Simulation summary

r2SCAN+rVV10//rev-vdW-DF2 gives Ru(dmbd)(CO)3 adsorbed on Ru/Si-terminated CsCl-type RuSi(110) precovered with 1.2 dmbd per nm² (1.7 nm² cell, dmbd: 2,3-dimethylbutadiene) (remark: the same calculation in rev-vdW-DF2 missed its lab check on clean surfaces) a ΔE_ads (negative for stable adsorption) of -0.84 eV and a change in adsorption energy relative to the clean surface (positive = weaker binding) of 0.16 eV.